DFT results

- a 3-atom Sn cluster on bare RuAl(110), lowest form found, unreacted with the surface: PBEsol (remark: the same calculation in r2SCAN+rVV10 missed its lab check) E_b/n relative to isolated adatoms (positive = attractive) -0.09 eV, single-atom removal energy, referenced to an isolated adatom on the surface -0.13 eV
- cluster of 6 Ag atoms on α-cristobalite SiO2(101) terminated by 2.4 OSi(CH3)3 and 2.4 OH groups per square nanometer, lowest-lying isomer found, unreacted with the support: HSE06+D3(BJ)//r²SCAN+rVV10 (remark: the same calculation in r2SCAN+rVV10 missed its lab check; an atom lies within the surface; may include a change of the surface itself; includes the cost of raising sunken adatoms to the surface) E_b/n relative to isolated adatoms (positive = attractive) 1.15 eV
- a 5-atom Re cluster on monolayer h-BN, lowest form found, unreacted with the surface: PBEsol (remark: the same calculation in r2SCAN+rVV10 missed its lab check) E_b/n relative to isolated adatoms (positive = attractive) 4.59 eV, single-atom removal energy, referenced to an isolated adatom on the surface 6.63 eV, formation energy per atom with respect to bulk metal 4.10 eV, per-atom atomisation energy of the adsorbed cluster into gas-phase atoms, leaving the clean slab 4.69 eV, ΔE of fission into supported clusters of size 3 and 2 6.88 eV
- a 5-atom Nb cluster on bare θ-TaN(0001), ending in Ta, lowest form found, unreacted with the surface: r²SCAN+rVV10 (remark: this method missed its lab check; the program warned about an electronic state; the slab's magnetism may be an artefact) E_b/n relative to isolated adatoms (positive = attractive) 0.34 eV, single-atom removal energy, referenced to an isolated adatom on the surface 0.35 eV, formation energy per atom with respect to bulk metal 0.28 eV, per-atom atomisation energy of the adsorbed cluster into gas-phase atoms, leaving the clean slab 6.48 eV, ΔE of fission into supported clusters of size 3 and 2 0.49 eV